PET-OMat-S (machine-learned potential) predicts that SrBr2(100) [Pnma] (film thickness 5.8 Å) has a surface formation energy of 0.08 J m⁻².

SevenNet-0 (machine-learned potential) predicts that YZrB4 [Immm] has a mean atomic volume of 11.1 Å³/atom.

r²SCAN gives the point defect P_C (site 2 of 2) in Zr4C3N [R-3m] (1/12 substitution) a DOS within ~0.4 eV of EF of 0.199 states/eV per atom.

LAK predicts that the point defect Ga_Hg in CdHgTe2 [R3m] (1/7 substitution) (remark: doubtful: it includes the strain energy of another functional's geometry) has a substitution energy of -0.50 eV.

RPBE predicts that the (11-20) surface of Ni2SeS [P-6m2] (3.6 Å film) (remark: doubtful: it includes the strain energy of another functional's geometry) has a surface formation energy of 0.07 J m⁻².

RPBE gives simple cubic Ge(001) (film thickness 13.5 Å) (remark: doubtful: it includes the strain energy of another functional's geometry) a surface formation energy of 0.36 J m⁻². As measured, Ge (Fd-3m) has a surface energy of 1.06 J/m² ({111} implied).

GGA-PBE predicts that Hf5CN4(001) [I4/m] (film thickness 4.6 Å) has a DOS within ~0.2 eV of EF of 0.508 states/eV per atom.

AM05 gives V2TaNbO8 [C222] a net magnetization of 0.31 Bohr magnetons per atom.

LAK gives MnFeO3 [R3c] (remark: not the ground state) a net magnetization of 1.73 Bohr magnetons per atom.

rev-vdW-DF2 predicts that W2MoGe3Si3(010) [Cm] (film thickness 9.3 Å) has a work function Φ of 4.65 eV.

PBE+D3 predicts that AlAs(110) (film thickness 14.2 Å) (remark: doubtful: it includes the strain energy of another functional's geometry) has a surface formation energy of 0.90 J m⁻².

GGA-PBE gives thiospinel CuTi2S4 [Fd-3m] a lattice constant a of 10.02 Å. In the lab, it shows a = 9.994 Å (spinel).